Within rev-vdW-DF2, the reaction Co(CO)2(NO)* → Co(CO)(NO)* + CO* on Co/Si-terminated CoSi2(110) (remark: the saddle has no imaginary mode on a rigid slab) is found to have a Co-C distance in the transition state (breaking bond) of 1.98 Å, a net Bader charge on the adsorbate in the transition state of -1.74 e and a zero-point correction to the forward barrier of -0.01 eV.